Computed values

SrCa2As2P (space group Amm2) was studied in DFT-r2SCAN, where its highest zone-center phonon frequency of the computed cell equals 373.2 cm⁻¹ and its alloy formation enthalpy from the P-62m parent compounds Ca<sub>3</sub>As<sub>2</sub>P and Sr<sub>3</sub>As<sub>2</sub>P equals 11.14 meV/atom.
Within rVV10, SnS2 (space group R-3m) is found to have a highest zone-center phonon frequency of the computed cell of 316.1 cm⁻¹.
Cd2 Pb1 Se3 (space group Imm2, No. 44) was studied in PET-OMAD-S (machine-learned potential), where its highest zone-center phonon frequency of the computed cell equals 181.4 cm⁻¹.
Within rigid-ion Morse (force field), Ge1 O7 Sc2 Sn1 (space group Cm, No. 8) (remark: doubtful: it relaxed to a cell whose proportions differ from the given one's by over 8%) is found to have a highest zone-center phonon frequency of the computed cell of 969.9 cm⁻¹ and an alloy formation enthalpy from the C2/m parent compounds Sc<sub>2</sub>Ge<sub>2</sub>O<sub>7</sub> and Sc<sub>2</sub>Sn<sub>2</sub>O<sub>7</sub> of -15.78 meV/atom.
ordered SrPdSb<sub>0.25</sub>As<sub>0.75</sub> (space group Imm2, No. 44) was studied in DFT-PBEsol, where its highest zone-center phonon frequency of the computed cell equals 258.7 cm⁻¹ and its alloy formation enthalpy from the P63/mmc parent compounds SrPdSb and SrPdAs equals 7.343 meV/atom.
Within DFT-r2SCAN, Mg2Al3InSe8 (space group R-3m) is found to have a highest zone-center phonon frequency of the computed cell of 351.8 cm⁻¹ and an alloy formation enthalpy from the Fd-3m parent compounds MgAl<sub>2</sub>Se<sub>4</sub> and MgIn<sub>2</sub>Se<sub>4</sub> of 10.36 meV/atom.
Within DFT-r2SCAN, Ag3 Au1 Se1 Te1 (space group R3, No. 146) is found to have a highest zone-center phonon frequency of the computed cell of 208.6 cm⁻¹ and an alloy formation enthalpy from the R32 parent compounds Ag<sub>3</sub>AuSe<sub>2</sub> and Ag<sub>3</sub>AuTe<sub>2</sub> of -1.710 meV/atom.
O1 S1 Si1 (space group I2<sub>1</sub>2<sub>1</sub>2<sub>1</sub>, No. 24) was studied in r2SCAN+D3(BJ)-ATM, where its highest zone-center phonon frequency of the computed cell equals 983.1 cm⁻¹.
Si1 Sn2 (space group C2/m, No. 12) was studied in GFN1-xTB (tight binding), where its highest zone-center phonon frequency of the computed cell equals 432.1 cm⁻¹.
ordered Cs<sub>0.5</sub>K<sub>1.5</sub>AgAs (space group Pm, No. 6) was studied in DFT-r2SCAN, where its highest zone-center phonon frequency of the computed cell equals 219.8 cm⁻¹ and its alloy formation enthalpy from the Cmcm parent compounds Cs<sub>2</sub>AgAs and K<sub>2</sub>AgAs equals 17.26 meV/atom.
Within DFT-r2SCAN, ordered MgTe<sub>0.5</sub>S<sub>0.5</sub> (space group Cm, No. 8) is found to have a highest zone-center phonon frequency of the computed cell of 333.4 cm⁻¹ and an alloy formation enthalpy from the P63mc parent compounds MgTe and MgS of 55.77 meV/atom.
Bi1 S2 Sb1 Te1 (space group Cm, No. 8) was studied in r2SCAN+D3(BJ), where its highest zone-center phonon frequency of the computed cell equals 255.5 cm⁻¹.
Ge1 Li2 Pb1 S2 Se1 Te1 (space group Cm, No. 8) was studied in DFT-HSE06, where its highest zone-center phonon frequency of the computed cell equals 392.9 cm⁻¹.
Cl2 I1 Na1 (space group C2/c, No. 15) was studied in r2SCAN+D4, where its highest zone-center phonon frequency of the computed cell equals 265.7 cm⁻¹.
Within DFT-HSE06, Cs2 F5 Ni1 (space group P4/mmm, No. 123) (uniaxial strain ∥ [001]: -3.6%) is found to have a highest zone-center phonon frequency of the computed cell of 573.5 cm⁻¹, a largest local magnetic moment (spin contribution) of 0.871 Bohr magnetons, an energy relative to the unstrained structure of 5.554 meV/atom and a uniaxial stress σ (positive in tension) of -2.396 GPa.
Within DFT-PBEsol, AgAlS2 (space group P-4m2) is found to have a highest zone-center phonon frequency of the computed cell of 456.3 cm⁻¹.
Gd2O2Se (space group P-3m1) was studied in DFT-HSE06, where its highest zone-center phonon frequency of the computed cell equals 496.6 cm⁻¹ and its largest local magnetic moment (spin contribution) equals 6.941 Bohr magnetons.
Within MACE-MPA-0 (machine-learned potential), C40 VSi2 (space group P6222) is found to have a highest zone-center phonon frequency of the computed cell of 401.2 cm⁻¹.
Within DFT-r2SCAN, Bi3 In1 O16 Ta4 (space group P1, No. 1) is found to have a highest zone-center phonon frequency of the computed cell of 898.0 cm⁻¹.
spinel magnesium gallium oxide was studied in DFT-r2SCAN, where its highest zone-center phonon frequency of the computed cell equals 703.1 cm⁻¹.
Within DFT-r2SCAN, Ba2 In1 O8 Rh3 (space group R3m, No. 160) is found to have a highest zone-center phonon frequency of the computed cell of 586.4 cm⁻¹.
Within SevenNet-l3i5 (machine-learned potential), Li2MnSnSe4 (space group I-4) (-1.5% biaxial strain in the (001) plane) is found to have a highest zone-center phonon frequency of the computed cell of 321.7 cm⁻¹, an energy relative to the unstrained structure of 1.191 meV/atom and a mean in-plane stress (negative in compression) of -0.490 GPa.
Within PET-OMat-S (machine-learned potential), Al1 Ga4 N4 P1 (space group Cm, No. 8) is found to have a highest zone-center phonon frequency of the computed cell of 659.6 cm⁻¹ and an alloy formation enthalpy from the Imm2 parent compounds Al<sub>5</sub>N<sub>4</sub>P and Ga<sub>5</sub>N<sub>4</sub>P of -19.61 meV/atom.
Within PET-OMat-S (machine-learned potential), CuAl2-type Zr<sub>2</sub>Ni is found to have a highest zone-center phonon frequency of the computed cell of 205.8 cm⁻¹.